Calculated properties

At the r²SCAN level, PtAg3 (P-6m2) shows a lattice constant a of 2.827 angstrom and a lattice constant c of 9.581 angstrom.

According to r²SCAN, Ga$_{Ge}$ in TiGeO$_4$ (No. 18) (1 of 8 replaced) has a lattice constant a of 4.440 angstrom, a unit cell dimension b of 4.835 angstrom, a lattice constant c of 5.445 angstrom, an average distance from the impurity site to the 6 nearest atoms of 1.983 angstrom and a change in average atomic volume of 0.722 %.

According to GGA-PBEsol, a (110)-oriented slab of Sc-Pt compound ScPt (thickness t ≈ 14 Å) has a lattice constant a of 3.261 angstrom, a unit cell dimension b of 4.612 angstrom, a nearest-neighbor distance averaged over all atoms of 2.755 angstrom and a vertical height h between the lowest and highest atoms of 11.61 angstrom.

At the r²SCAN level, the rubidium chloride RbCl$_3$ (No. 166) shows a lattice constant a of 5.389 angstrom and a lattice constant c of 20.98 angstrom.

According to GGA-PBEsol, Ni$_{Co}$ in cobalt boride CoB (No. 141) (1 of 16 replaced) has a lattice constant a of 2.917 angstrom, a lattice constant c of 14.31 angstrom, an average distance from the impurity site to the 7 nearest atoms of 2.139 angstrom and a change in average atomic volume of 0.128 %.

According to HSE, Mn$_{Si}$ in orthorhombic ZnSiN$_2$ (No. 33) (1 of 8 replaced) has a lattice constant a of 5.311 angstrom, a unit cell dimension b of 6.259 angstrom, a lattice constant c of 5.024 angstrom, an average distance from the impurity site to the 4 nearest atoms of 1.853 angstrom and a change in average atomic volume of 1.377 %.

At the GGA-PBEsol level, the Co-Au compound CoAu$_5$ (No. 123) shows a lattice constant a of 2.860 angstrom, a lattice constant c of 11.72 angstrom, a mass density of 18.08 g/cm3, a nearest-neighbor distance averaged over all atoms of 2.753 angstrom and a closest atom–atom distance of 2.647 angstrom.

At the r²SCAN level, Mn$_{Rh}$ in rhodium tantalum oxide RhTaO$_4$ (No. 13) (1 of 4 replaced) shows a lattice constant a of 4.571 angstrom, a unit cell dimension b of 5.644 angstrom, a lattice constant c of 5.107 angstrom, an average distance from the impurity site to the 6 nearest atoms of 2.019 angstrom and a change in average atomic volume of -0.462 %.